{"formula": "amorphous InGaZnO4", "case": "O atom (bonded to 3 In and 1 Zn; 3.19 Å from the defect) at an O vacancy holding one H (charge +1; as H on metal; the missing O was bonded to 2 Ga and 1 Zn; nearest metals Ga at 1.8 Å, Zn at 1.8 Å, Ga at 2.9 Å, Zn at 3.8 Å and Ga at 3.9 Å)", "xc": "r2SCAN meta-GGA", "remark": "not checked against measurements; a learned potential made the glass; without the cell's charged background, about 0.2 eV higher per unit of positive charge; with the core hole its sign may differ", "initial-state O 1s binding-energy shift (relative to its element's mean in the defect-free film) [eV]": 0.38, "initial-state O 1s binding-energy shift (relative to the same atom without the defect) [eV]": 0.08}
{"formula": "a-InGaZnO (In:Ga:Zn = 3:1:2)", "case": "O atom (bonded to 1 In and 2 Ga; 3.29 Å from the defect) at interstitial H (charge -1; as H on metal; nearest metals In at 1.8 Å, In at 2.1 Å, Zn at 2.6 Å, Ga at 3.1 Å and In at 3.2 Å)", "xc": "r2SCAN meta-GGA", "remark": "not checked against measurements; a learned potential made the glass; usually not the lowest form at this charge; without the cell's charged background, about 0.2 eV higher per unit of positive charge; with the core hole its sign may differ", "initial-state O 1s binding-energy shift (relative to its element's mean in the defect-free film) [eV]": 0.21, "initial-state O 1s binding-energy shift (relative to the same atom without the defect) [eV]": 0.09}
{"formula": "a-InGaZnO (In:Ga:Zn = 4:2:3)", "case": "O atom (of a hydroxyl; neighbours In at 2.11 Å (which has 6 O), Zn at 2.17 Å (5 O), In at 2.27 Å (6 O); H at 1.003 Å; 1.0 Å from the defect) at interstitial H (charge -1; as a hydroxyl; nearest metals In at 2.6 Å, In at 2.8 Å, Zn at 2.8 Å, In at 2.9 Å and Zn at 3.0 Å)", "xc": "r2SCAN meta-GGA", "remark": "not checked against measurements; a learned potential made the glass; it may ionize in a larger cell; metals trap two of the electrons, and in HSE06 such forms are almost never as stable as charge +1; without the cell's charged background, about 0.2 eV higher per unit of positive charge; with the core hole its sign may differ", "initial-state O 1s binding-energy shift (relative to its element's mean in the defect-free film) [eV]": 0.06, "initial-state O 1s binding-energy shift (relative to the same atom without the defect) [eV]": 0.45}
{"formula": "amorphous In-Ga-Zn oxide (In:Ga:Zn = 3:2:1)", "case": "O atom (bonded to 2 In and 1 Ga; 2.77 Å from the defect) at interstitial H (charge -1; as H on metal; nearest metals Zn at 1.8 Å, In at 1.9 Å, Ga at 2.9 Å, Zn at 3.1 Å and In at 3.1 Å)", "xc": "r2SCAN meta-GGA", "remark": "not checked against measurements; a learned potential made the glass; usually not the lowest form at this charge; without the cell's charged background, about 0.2 eV higher per unit of positive charge; with the core hole its sign may differ", "initial-state O 1s binding-energy shift (relative to its element's mean in the defect-free film) [eV]": 0.28, "initial-state O 1s binding-energy shift (relative to the same atom without the defect) [eV]": -0.25}
{"formula": "amorphous In-Zn-O with In:Zn = 1:5", "case": "O atom (bonded to 2 In and 2 Zn; 3.37 Å from the defect) at an O vacancy holding two H (charge +2; as one H on metal and a hydroxyl; the missing O was bonded to 3 In; nearest metals In at 2.1 Å, In at 2.2 Å, In at 2.9 Å, Zn at 3.5 Å and In at 3.6 Å)", "xc": "r2SCAN meta-GGA", "remark": "not checked against measurements; a learned potential made the glass; without the cell's charged background, about 0.2 eV higher per unit of positive charge; with the core hole its sign may differ", "initial-state O 1s binding-energy shift (relative to its element's mean in the defect-free film) [eV]": 0.54, "initial-state O 1s binding-energy shift (relative to the same atom without the defect) [eV]": 0.20}
{"formula": "a-InGaZnO (In:Ga:Zn = 1:3:6)", "case": "O atom (bonded to 2 In and 1 Zn; 3.05 Å from the defect) at interstitial H (charge -1; as a hydroxyl; nearest metals Ga at 2.4 Å, Zn at 2.6 Å, In at 2.7 Å, In at 2.7 Å and Zn at 3.0 Å)", "xc": "r2SCAN meta-GGA", "remark": "not checked against measurements; a learned potential made the glass; metals trap two of the electrons, and in HSE06 such forms are almost never as stable as charge +1; without the cell's charged background, about 0.2 eV higher per unit of positive charge; with the core hole its sign may differ", "initial-state O 1s binding-energy shift (relative to its element's mean in the defect-free film) [eV]": -0.42, "initial-state O 1s binding-energy shift (relative to the same atom without the defect) [eV]": 0.02}
{"formula": "a-InGaZnO (In:Ga:Zn = 3:1:1)", "case": "O atom (bonded to 1 In, 1 Ga and 1 Zn; to 2 In and 1 Zn without the defect; 3.74 Å from the defect) at an O vacancy holding two H (charge +2; as one H on metal and a hydroxyl; the missing O was bonded to 1 In and 3 Zn; nearest metals In at 2.0 Å, Zn at 2.1 Å, Zn at 2.3 Å, Zn at 2.8 Å and Zn at 3.1 Å)", "xc": "r2SCAN meta-GGA", "remark": "not checked against measurements; a learned potential made the glass; without the cell's charged background, about 0.2 eV higher per unit of positive charge; with the core hole its sign may differ", "initial-state O 1s binding-energy shift (relative to its element's mean in the defect-free film) [eV]": 0.40, "initial-state O 1s binding-energy shift (relative to the same atom without the defect) [eV]": 0.65}
{"formula": "a-InGaZnO (In:Ga:Zn = 10:1:1)", "case": "O atom (bonded to 3 In and 1 Ga; 3.55 Å from the defect) at interstitial H (charge -1; as H on metal; nearest metals In at 1.8 Å, In at 1.9 Å, Ga at 3.1 Å, Ga at 3.3 Å and In at 3.3 Å)", "xc": "r2SCAN meta-GGA", "remark": "not checked against measurements; a learned potential made the glass; usually not the lowest form at this charge; includes a lasting rearrangement of the glass; without the cell's charged background, about 0.2 eV higher per unit of positive charge; with the core hole its sign may differ", "initial-state O 1s binding-energy shift (relative to its element's mean in the defect-free film) [eV]": -0.02, "initial-state O 1s binding-energy shift (relative to the same atom without the defect) [eV]": 0.20}